Formula & Case & Functional & Remark & Net s spin on the atom (in its PAW sphere) [electrons] \\
\hline
InGaZnO$_{4}$ (amorphous, low density, 5.53 g/cm³) & H atom (neighbours Zn at 1.61 Å (which has 3 O), In at 2.13 Å (4 O); nearest O at 2.50 and 2.81 Å) at an O vacancy with one H 2.6 Å away (charge 0; as H on metal; the missing O was bonded to 1 Ga and 3 Zn; the metals nearest to the vacant site are Ga at 2.0 Å, Zn at 2.3 Å, Zn at 2.6 Å, Zn at 2.8 Å and Zn at 3.3 Å) & HSE06 on r2SCAN geometries & a learned potential made the glass; the structure isn't a minimum in HSE06; it may ionize in a larger cell; this form is never the stable one in HSE06 & 0.005 \\